| crystal | symmetry | theory | calculated E_g (direct) [eV] |
|---|---|---|---|
| IrTe6Br3 | No. 167 | HSE06@PBE | 1.756 |